Simulation summary

formula; space group; case; method; remark; a-axis phonon-limited resistivity at 295 K [micro-ohm cm]; ρb(295 K), phonon-limited [micro-ohm cm]; c-axis phonon-limited resistivity at 295 K [micro-ohm cm]; directionally averaged electron-phonon resistivity at 295 K [micro-ohm cm]
YNi₄Si; No. 65; cell chosen so that a < b; PBEsol + Boltzmann transport; the same calculation in r2SCAN missed its lab check; 18.5; 11.6; 14.6; 14.4